{"formula": "barium gallium oxide (BaGa2O4)", "sg": "No. 9", "case": "at a temperature of 600 K", "xc": "r²SCAN", "phonon thermal conductivity (κph) [W/(m K)]": 1.5, "lattice thermal conductivity without isotope scattering [W/(m K)]": 1.5, "lattice thermal conductivity at a crystallite size of 100 nm [W/(m K)]": 1.2, "lattice thermal diffusivity [mm²/s]": 0.61, "isochoric volumetric heat capacity [MJ/(m³ K)]": 2.37, "anharmonic phonon line width in % of frequency (heat-capacity-weighted average)": 4.3}
{"formula": "Cd2P3I", "sg": "No. 15", "case": "at a temperature of 600 K", "xc": "r²SCAN", "phonon thermal conductivity (κph) [W/(m K)]": 1.1, "lattice thermal conductivity without isotope scattering [W/(m K)]": 1.1, "lattice thermal conductivity at a crystallite size of 100 nm [W/(m K)]": 0.83, "lattice thermal diffusivity [mm²/s]": 0.67, "isochoric volumetric heat capacity [MJ/(m³ K)]": 1.66, "anharmonic phonon line width in % of frequency (heat-capacity-weighted average)": 5.5}